gas-phase CH4 activation by IrCl(CO)2 through oxidative addition to yield IrH(CH3)Cl(CO)2
functional: ωB97X-D3(BJ)
Hirshfeld (stockholder) charge of iridium in the product: 0.21 e